DFT results

When trigonal Cs4PdPtC4 (#164) (1:1 superlattice) is calculated with r²SCAN, the calculated energy band gap is 1.60 eV.